When diffusion of gallium atoms along the Σ9 coincidence-site-lattice symmetric tilt boundary (221)[11̄0] in fcc gold is calculated with RPBE (remark: the same calculation in r2SCAN missed its lab check), the migration barrier of the pair of substitutional Ga and a vacancy on Au sites (along [1-10]) is 0.29 eV, the migration barrier of the pair of substitutional Ga and a vacancy on Au sites (along [11-4]) is 0.36 eV, the migration barrier of the Ga interstitial or interstitialcy (along [1-10]) is 0.33 eV and the migration barrier of the Ga interstitial or interstitialcy (along [11-4]) is 0.80 eV.